Simulation summary

Formula; Symmetry; Method; Remark; Formation energy referenced to the P-3m1 phases of Ti6AlSn and Ti6AlPb [meV atom⁻¹]
trigonal Ti12Al2SnPb; P3m1, #156; optB88-vdW; doubtful: it includes the strain energy of another functional's geometry; 0.427